Computed values

compound  system  method  remark  result
α-cristobalite SiO2(101) surface with 4.9 single silanol groups per nm²  band of the antisymmetric deformation of CH3 bonded to O (2 modes per cell) at the reacting site after the step O-H* + SiMe3(OMe) → O-SiMe2(OMe)* + CH4, 1.6 nm² cell  DFT-PBEsol  not checked against measurements; the product may have lower forms; rough, from few k-points  total in-plane IR intensity per cell (both components added) 20 km/mol
amorphous HfO2 with 6.7 OH/nm²  band of the antisymmetric Hf-O stretch of OH bonded to two Hf (mixed with the bend of OH bonded to two Hf; the higher in wavenumber of 2 such; one mode per cell) at the reacting site before the step O-HfCl3* + H2O → O-HfCl2(OH)* + HCl (earlier: HfCl4 binds at O-H and loses Cl as HCl), 1.2 nm² cell  rev-vdW-DF2  not checked against measurements; one small patch, and a learned potential made the glass; less sure, as it couples to atoms that were held  infrared intensity per cell for polarization perpendicular to the surface 22 km/mol
β-Si3N4(0001) with NH2 and NH coverages of 6.0 and 6.0 nm⁻²  band of the Si-N stretch of NH2 bonded to Hf and Si (mixed with the motion of the slab's own bonds; 5 modes per cell) at the reacting site before the step N-HfCl3* + N2H4 → N-HfCl2(NHNH2)* + HCl (earlier: HfCl4 binds at N-H and loses Cl as HCl), 1.5 nm² cell  rev-vdW-DF2  not checked against measurements  infrared intensity per cell for polarization perpendicular to the surface 130 km/mol
(0001)-oriented α-Al2O3 with a hydroxylated surface (15.3 bridging OH sites/nm²)  band of the antisymmetric C-H stretch of CH3 bonded to Si (6 modes per cell) at the reacting site before the step O-SiMe3* + Al2Me6 → O-Al2Me5* + SiMe4 (earlier: SiMe3(NMe2) binds at O-H and loses NMe2 as HNMe2), 1.4 nm² cell  DFT-PBEsol  not checked against measurements  infrared intensity per cell for polarization perpendicular to the surface 20 km/mol